Computed values

Calculations on an O atom (bonded to 1 In, 1 Ga and 1 Zn at 1.82 to 2.06 Å) in amorphous InGaZnO4 of low density (5.24 g/cm³) (defect-free, quenched sample 5) with r²SCAN with semicore states (remark: such values missed their lab check; a learned potential made the glass) yield a ¹⁷O C_Q of 4.74 MHz.